Simulation summary

- a-SiO₂ (4.1 Si-CH₃/nm²), etch step (*O)3Si(CH3) + HF(g) + NH3(g) → (*O)2SiF(CH3) + *OH + NH3(g) (HF breaking the Si-O back bond, with NH3 as the proton's relay), at the Si that starts bonded to O at 1.62, O at 1.64, O at 1.67 and C at 1.85 Å, whose 1.62 Å bond breaks, 1.45 nm² cell: HSE06-D3(BJ)//r2SCAN+rVV10 with a ωB97M-V cluster correction (remark: not checked against measurements; a better way to the gas may need less; may include the release of crowding strain; one patch of a glass that a learned potential made; one site of one small amorphous model) desorption energy of the gas-phase product 0.48 eV